DFT results

compound  space group  theory  remark  energy of mixing from ScNbGe and ScNbSn in the P4/nmm structure [meV/atom]
Sc4Nb4SnGe3  No. 107  HISS+SOC  doubtful: the cell and its end members may not have kept one structure  18.47